{"formula": "Ni2InGaO5", "sg": "C2/m, No. 12", "xc": "r²SCAN+U", "total magnetic moment per atom [μB per atom]": 0.00}
{"formula": "GeReO4", "sg": "Cmmm, No. 65", "xc": "r2SCAN", "total magnetic moment per atom [μB per atom]": 0.00}
{"formula": "Mn3InGaAs4", "sg": "Pm, No. 6", "xc": "r²SCAN+rVV10", "remark": "the magnetic order is undecided", "total magnetic moment per atom [μB per atom]": 1.13}
{"formula": "Ni2H(OH)", "sg": "P-3m1, No. 164", "xc": "r²SCAN+rVV10", "total magnetic moment per atom [μB per atom]": 0.00}
{"formula": "Ni2SnO5", "sg": "P2/c", "xc": "r²SCAN+U+rVV10", "total magnetic moment per atom [μB per atom]": 0.25}
{"formula": "Sr2AlO3", "sg": "Immm, No. 71", "xc": "r2SCAN", "remark": "the magnetic order is undecided", "total magnetic moment per atom [μB per atom]": 0.15}
{"formula": "Nd2MgSnO6", "sg": "P2_1/c, No. 14", "xc": "r2SCAN", "remark": "4f moments left out", "total magnetic moment per atom [μB per atom]": 0.00}
{"formula": "TmFe2Te4", "sg": "P-3m1, No. 164", "xc": "r2SCAN", "remark": "4f moments left out", "total magnetic moment per atom [μB per atom]": 0.00}
{"formula": "NaCa3RuO6", "sg": "R-3c", "xc": "r2SCAN", "total magnetic moment per atom [μB per atom]": 0.00}
{"formula": "TiGe2O6", "sg": "Pnnm, No. 58", "xc": "r²SCAN+U", "total magnetic moment per atom [μB per atom]": 0.00}
{"formula": "AlSbO4", "sg": "Cmmm", "xc": "r2SCAN", "total magnetic moment per atom [μB per atom]": 0.00}
{"formula": "Ti6Mn5Ir", "sg": "Immm, No. 71", "xc": "r2SCAN", "total magnetic moment per atom [μB per atom]": 0.28}
{"formula": "CaIr2O5", "sg": "Pnnm, No. 58", "xc": "r2SCAN", "remark": "the magnetic order is undecided", "total magnetic moment per atom [μB per atom]": 0.00}
{"formula": "Si3S7", "sg": "P2_1/c, No. 14", "xc": "r²SCAN+rVV10", "total magnetic moment per atom [μB per atom]": 0.00}
{"formula": "GeSeS", "sg": "Pmmn, No. 59", "xc": "r²SCAN+rVV10", "total magnetic moment per atom [μB per atom]": 0.00}
{"formula": "ZnGa2HfS6", "sg": "C2/m", "xc": "r²SCAN+rVV10", "total magnetic moment per atom [μB per atom]": 0.00}
{"formula": "Sr2Zn2TiN4", "sg": "Pbcn, No. 60", "xc": "r2SCAN", "total magnetic moment per atom [μB per atom]": 0.00}
{"formula": "Fe2GeO5", "sg": "C2/c", "xc": "r2SCAN", "total magnetic moment per atom [μB per atom]": 0.00}
{"formula": "Sc2Si5Sb3", "sg": "P21/m", "xc": "r²SCAN+rVV10", "total magnetic moment per atom [μB per atom]": 0.00}
{"formula": "TlCu3ZnS3", "sg": "Pmm2, No. 25", "xc": "r2SCAN", "total magnetic moment per atom [μB per atom]": 0.00}
{"formula": "Ru2MnAl", "sg": "Fm-3m", "xc": "r2SCAN", "total magnetic moment per atom [μB per atom]": 0.00}
{"formula": "Mg2BiI", "sg": "I-42d, No. 122", "xc": "r²SCAN+rVV10", "total magnetic moment per atom [μB per atom]": 0.00}
{"formula": "NiSiB2O6", "sg": "C2/c, No. 15", "xc": "r²SCAN+U", "total magnetic moment per atom [μB per atom]": 0.00}
{"formula": "InAl3As4", "sg": "P-43m, No. 215", "xc": "r2SCAN", "total magnetic moment per atom [μB per atom]": 0.00}